Computed values

Within transition-state theory on rev-vdW-DF2//r2SCAN+rVV10, the etch step Cl2(g) → Cl (on a further Ge) + Cl (on the site's own Ge and its neighbour Ge), with the surface's Ge-Ge and Ge-Ge (the named bond) parted (the first reaction of Cl2 near the Ge-Ge chain bond of (*Ge)(*GeH)2GeCl) on H-terminated Ge(110) (one H per surface Ge atom) (lateral cell size: 1.36 nm²) (remark: r2SCAN+rVV10 missed its lab check on barriers; another bond may react more easily) is found to have a log10 of the reaction rate per free site in s⁻¹ from the gas phase at 1 Torr and 25 °C of -0.6, a log10 of the reaction rate per free site in s⁻¹ from the gas phase at 1 Torr and 250 °C of 0.9, a log10 of the reaction rate per free site in s⁻¹ from the gas phase at 1 Torr and 600 °C of 1.8, a decadic logarithm of the barrier-crossing rate constant in s⁻¹ from the adsorbed state at 25 °C of 4.8, a decadic logarithm of the barrier-crossing rate constant in s⁻¹ from the adsorbed state at 250 °C of 8.1 and a decadic logarithm of the barrier-crossing rate constant in s⁻¹ from the adsorbed state at 600 °C of 9.8.

The ligand transfer F* + SiF2Cl2 → Cl* + SiF3Cl, which hands Cl to a top Si atom (originally bonded to 3 O and 1 F) on α-cristobalite SiO$_{2}$(101) with an F coverage of 4.9 nm⁻² (in-plane supercell area: 1.63 nm2) was studied in transition-state theory on ωB97M-V//r2SCAN+rVV10 (remark: r2SCAN+rVV10 missed its lab check on barriers), where its log10 of the reaction rate per free site (s⁻¹) from the gas at 1 Torr and 150 °C equals -19.8, its log10 of the reaction rate per free site (s⁻¹) from the gas at 1 Torr and 250 °C equals -16.0, its log10 of the reaction rate per free site (s⁻¹) from the gas at 1 Torr and 350 °C equals -13.3, its common logarithm of the elementary-step rate constant in s⁻¹ at 150 °C, referenced to the adsorbed state equals -12.2, its common logarithm of the elementary-step rate constant in s⁻¹ at 250 °C, referenced to the adsorbed state equals -7.7 and its common logarithm of the elementary-step rate constant in s⁻¹ at 350 °C, referenced to the adsorbed state equals -4.6.